Computed values

DFT-LDA gives intermetallic PdCuZnAl [P4mm] a near-Fermi-level density of states (DOS, window half-width ≈ 0.2 eV) of 0.279 states/eV per atom and a Fermi velocity averaged over the Fermi surface of 10.50 10⁵ m/s.

r²SCAN+D3(BJ)-ATM+SOC predicts that Cu2S5Sb2 [C2/m] has a mean atomic volume of 22 Å^3/atom.

DFT-LDA predicts that a (10-10)-oriented β-Po surface (12.4 Å film) has a WF of 4.4 eV.

r²SCAN predicts that the barium strontium telluride BaSrTe2 [R-3m] has a CBM effective mass of 0.37 m_0.

HISS gives the titanium zinc oxide Ti3Zn2O [P4_132] a B0 of 162 GPa.

HSE predicts that the (110) surface plane of ruthenium niobium oxide RuNbO4 [I4_1md] (7.2 Å film) (remark: doubtful: it includes the strain energy of another functional's geometry) has a surface energy per unit area of 1.2 J m-2.

WC gives the magnesium vanadium gallium oxide MgVGaO4 [Imma] a near-Fermi-level density of states (DOS, window half-width ≈ 0.4 eV) of 0.360 states/eV per atom, a spin polarization around the Fermi energy of 96.48 % and a maximum site-projected spin moment of 1.758 Bohr magnetons.

HSE predicts that the (110) surface of YAl [Pm-3m] (7.6 Å film) has a calculated band gap of 0.0 eV.

BLYP predicts that the point defect Rh_{Co} (site 2 of 2) in calcium cobalt phosphide CaCo2P2 [P3_221] (1 in 12) (remark: doubtful: it includes the strain energy of another functional's geometry) has a substitution energy E_sub of -0.2 eV.

PET-OMAD-S (machine-learned potential) gives intermetallic AuSnBi [F-43m] (remark: without LO-TO splitting) an ω_max(Γ) of 89 cm⁻¹.

TM gives Pd substituting for Au (site 1 of 2) in AuIn2 [P31m] (1 in 9) a near-Fermi-level density of states (DOS, window half-width ≈ 0.4 eV) of 0.413 states/eV per atom.

PBEsol+DMFT predicts that CrSe8Te3 [P-3m1] has a largest paramagnetic-state d-shell local moment at long times of 2.849 Bohr magnetons and a largest instantaneous d-shell moment m_inst of 3.183 Bohr magnetons.

HSE06+D3(BJ) predicts that a 2D sheet of titanium tin tantalum sulfide TiSnTaS6 [Cm] (1 layer) has a calculated band gap of 0.0 eV.

GAM gives intermetallic RhNiCu6 [P4/mmm] a near-Fermi-level density of states (DOS, window half-width ≈ 0.4 eV) of 0.746 states/eV per atom.

r²SCAN predicts that the (11-20) surface plane of manganese nickel fluoride MnNiF6 [R-3] (12.4 Å film) has a CBM depth below vacuum of 8.2 eV.

vdW-DF2 gives Ba2Ge2SiSn [Pc] (remark: doubtful: it includes the strain energy of another functional's geometry) a ΔHf of -0.4 eV atom⁻¹.

GGA-PBEsol predicts that the (100) surface of CoAl3 [P42/mnm] (6.2 Å film) has a calculated band gap of 0.0 eV.

r²SCAN predicts that Ag substituting for Ru (site 11 of 11) in Ru11Rh3 [P3m1] (3.03% Ag) has a cell length a of 2.705 Å, a lattice parameter c of 30.08 Å, an average of the 12 shortest interatomic distances from the doping site of 2.721 Å and a change in average atomic volume of 0.512 %.

MGGAC predicts that a (110)-oriented intermetallic HfTiPdCu surface [P4mm] (9.1 Å film) has a calculated band gap of 0.0 eV.

PET-OMAD-S (machine-learned potential) predicts that a (10-10)-oriented intermetallic SrAgIn surface [P-62m] (6.7 Å film) has a surface energy per unit area of 0.6 J m-2.

GGA-PBEsol predicts that a (010)-oriented intermetallic LaPdCuSn2 surface [P2_1/m] (8.9 Å film) has a near-Fermi-level density of states (DOS, window half-width ≈ 0.2 eV) of 0.639 states/eV per atom.

vdW-DF-C09 predicts that the zinc cadmium tantalum nitride ZnCdTaN3 [C2/m] (remark: doubtful: it includes the strain energy of another functional's geometry) has a ΔHf of -0.7 eV atom⁻¹.

r²SCAN gives GeNiPdSi [Pmc2_1] a near-Fermi-level density of states (DOS, window half-width ≈ 0.2 eV) of 0.242 states/eV per atom.

r²SCAN gives the yttrium oxide Y2O [Fddd] a near-Fermi-level density of states (DOS, window half-width ≈ 0.4 eV) of 0.592 states/eV per atom.

r²SCAN+D3(BJ) predicts that AsNbSe5 [P2_1/m] has a near-Fermi-level density of states (DOS, window half-width ≈ 0.4 eV) of 0.281 states/eV per atom.

r²SCAN+SOC predicts that the point defect V_{Au}^0 (site 1 of 4) in gold indium antimonide Au4In3Sb3 [P3m1] (30-atom cell, from the pure elements) (remark: doubtful: it includes the strain energy of another functional's geometry) has an energy of formation of 0.5 eV.

optB88-vdW predicts that a (110)-oriented intermetallic RuRh2Pd surface [P4/mmm] (7.6 Å film) has a calculated band gap of 0.0 eV.

HSE gives the (010) surface plane of calcium oxide CaO2 [Pna2_1] (3.6 Å film) a calculated band gap of 4.6 eV.

GGA-PBEsol gives a (101)-oriented intermetallic RhAuIn4 surface [P4/mmm] (11.1 Å film) a near-Fermi-level density of states (DOS, window half-width ≈ 0.2 eV) of 0.520 states/eV per atom.

r²SCAN0 gives the point defect Se_{Te}^0 (site 2 of 3) in Ga4Se3Te3 [Cm] (30-atom cell) a calculated widest DOS gap near the Fermi level EF of 2.474 eV and a calculated gap between the highest occupied and lowest unoccupied levels of 2.474 eV.

DFT-LDA predicts that C2SSbZr4 [P-6m2] has a near-Fermi-level density of states (DOS, window half-width ≈ 0.4 eV) of 0.392 states/eV per atom.

r²SCAN+D3(BJ)-ATM predicts that the point defect S_{Te} (site 3 of 4) in Cd2SeTe2Zn [P3m1] (1 in 16) has a substitution energy E_sub of -0.7 eV.